Calculated properties

formula, symmetry, theory, remark, incompressibility [GPa]
trigonal Hg3S2Se, P31m, Stillinger-Weber (force field), -, 62
Cu3AgGe2Se2Te4, P1, GGA-PBEsol, -, 58
tetragonal SrAg2SnSi, I4mm, r²SCAN, -, 66
monoclinic CrPt2Ni2, C2/m, GGA-PBEsol, not the ground state, 246
orthorhombic Co4Ni, Immm, GGA-PBEsol, -, 241
rhombohedral Ti2PtAl3, R-3m, SevenNet-0 (machine-learned potential), -, 143
monoclinic Ba4Tl3InBi4, Cm, GGA-PBEsol, -, 29
rhombohedral CsRb2PF6, R3, SevenNet-0 (machine-learned potential), -, 20
CsCl-type YAl, -, PET-OMAD-S (machine-learned potential), -, 61
tetragonal Pd4PtAg4, I4/mmm, EAM (force field), -, 149
Sc3Pb, P63/mmc, PET-OMat-S (machine-learned potential), -, 57
Ru3Zn, P4/mmm, GGA-PBEsol, -, 256
Ba4GeP, P4/mmm, PET-MAD-S 1.6 (machine-learned potential), -, 29
orthorhombic Ta2PtPd, Cmmm, BEEF-vdW, -, 218
orthorhombic Fe6Sn3Si2Ge, Immm, r²SCAN, -, 192
HfPtPdZn, I-4m2, PET-OMAD-S (machine-learned potential), -, 174